When NiIrZnGa (F-43m, cubic) is calculated with r2SCAN, the density is 12.5 g/cm^3.
When Mg6AuZn (I4/mmm, tetragonal) is calculated with r2SCAN, the density is 4.26 g/cm^3.
We ran r2SCAN+rVV10 on Rb2ZnCl4 (Pnma) and found that its density is 3.07 g/cm^3.
We ran r2SCAN on ScTiRhPt (F-43m, cubic) (remark: elastically unstable) and found that its density is 10 g/cm^3.
When CuRhTeO6 (P-31c, trigonal) is calculated with r2SCAN, the density is 6.63 g/cm^3.
When Co5PdPt2 (I4/mmm, tetragonal) is calculated with r2SCAN, the density is 12.9 g/cm^3.
We ran r2SCAN+U on Ba3Mn2RuO9 (R3m) and found that its density is 6.34 g/cm^3.
We ran r2SCAN on Ca2MnH6 (Fm-3m, cubic) and found that its density is 2.65 g/cm^3.
When Ge2AsS2 (C2/m, monoclinic) is calculated with r2SCAN+rVV10 (remark: elastically unstable), the density is 3.99 g/cm^3.
When SrCaAgSn (F-43m, cubic) is calculated with r2SCAN (remark: elastically unstable), the density is 5.09 g/cm^3.
When LaNiO3 (Pnma, orthorhombic) is calculated with r2SCAN+U, the density is 7.16 g/cm^3. In the lab, LaNiO3 (perovskite, R-3c) shows a density of 7.212 g/cm³ (from unit-cell volume).
We ran r2SCAN on Cu2AuAsSe4 (I-42m, tetragonal) and found that its density is 6.56 g/cm^3.
We ran r2SCAN on Y3Sn2 (P4/mbm, tetragonal) and found that its density is 5.86 g/cm^3.
When UCoP2 (P4/nmm, tetragonal) is calculated with r2SCAN, the density is 9.26 g/cm^3.
When MnCoRh4Ga2 (P4/mmm, tetragonal) is calculated with r2SCAN, the density is 10.3 g/cm^3.
We ran r2SCAN on Ta3O7F (Cmmm, orthorhombic) and found that its density is 8.36 g/cm^3.
We ran r2SCAN on BaCu4S3 (Pnma, orthorhombic) and found that its density is 5.54 g/cm^3.
When AgZnF3 (R-3c) is calculated with r2SCAN, the density is 6.16 g/cm^3.
When RhPtAgSn (F-43m, cubic) is calculated with r2SCAN (remark: elastically unstable), the density is 13.3 g/cm^3.
When Y2Ag5F12 (C2/m, monoclinic) is calculated with r2SCAN, the density is 5.25 g/cm^3.
When La2Ni3 (Cmce) is calculated with r2SCAN (remark: elastically unstable), the density is 7.95 g/cm^3.
We ran r2SCAN+rVV10 on Y6RuBi2 (P-62m, hexagonal) and found that its density is 6.94 g/cm^3.
We ran r2SCAN on SrTiO3 (Imma, orthorhombic) and found that its density is 5.11 g/cm^3. Experimentally, SrTiO3 (isometric, Pm-3m) has a density of 5.13 g/cm³ (single crystal).
We ran r2SCAN on La2MgAg3 (P-3m1, trigonal) and found that its density is 6.91 g/cm^3.
We ran r2SCAN+rVV10 on C16H13NO7Zn (P-1, triclinic) and found that its density is 1.88 g/cm^3.
We ran r2SCAN+U on Mg2CrNb2O8 (C2/c) and found that its density is 4.72 g/cm^3.
We ran r2SCAN+rVV10 on Ba8NiAu2 (C2/m, monoclinic) and found that its density is 4.75 g/cm^3.
When Fe3Al (P63/mmc, hexagonal) is calculated with r2SCAN, the density is 6.59 g/cm^3. In experiments on Fe3Al (DO3, Fm-3m), the density is 6720 kg/m³ (nominal Fe3Al, alloy listed with about 2.5 wt% Cr and 1 wt% Nb).
We ran r2SCAN on Pb6In10S21 (C2/m, monoclinic) and found that its density is 5.99 g/cm^3.
When Mn3Te2Se2 (C2/m, monoclinic) is calculated with r2SCAN (remark: elastically unstable), the density is 5.88 g/cm^3.
We ran r2SCAN on Ba2IrPd3Sb4 (P-4m2) and found that its density is 8.70 g/cm^3.
When CrZrVO6 (P42nm, tetragonal) is calculated with r2SCAN+U, the density is 4.97 g/cm^3.